## Ti20S21 (space group Pmm2)
r2SCAN+rVV10 results
interlayer sliding barrier: 12.07 meV Å⁻²
interlayer sliding barrier (at the harder gap if there are two): 12.07 meV Å⁻²

## Li3CuMo2O8 (space group R3)
r2SCAN+U results
ρ: 3.52 g/cm³
decomposition energy (negative if stable): 21 meV atom⁻¹

## ZnI2 (space group Fdd2)
r2SCAN+rVV10 results
volume: 40.9 Å^3/atom

## ZnGeP2 (space group P-4m2)
HSE06 results
calculated Eg (direct): 1.12 eV
calculated band-gap energy (incl. SOC): 0.90 eV
lab value: ZnGeP2 (chalcopyrite, I-42d): smallest direct gap = 2.37 eV (298 K), band gap = 2.2 eV (298 K)

## Ca3CdO4 (space group I4/mmm), Na on Ca's site
r2SCAN, against HSE06's band edges results
depth of the impurity acceptor level above the top of the valence band: 0.28 eV
deepest defect level measured from the nearest band edge: 0.28 eV

## ScIn3O6 (space group Ia-3)
r2SCAN results
bulk modulus B: 170 GPa

## TlTiTe2(01-13) surface (space group P-3m1)
r2SCAN results
electron work function: 4.11 eV

## Ac3AlO6 (space group Cmc2_1)
HSE06 results
volume: 17.0 Å^3/atom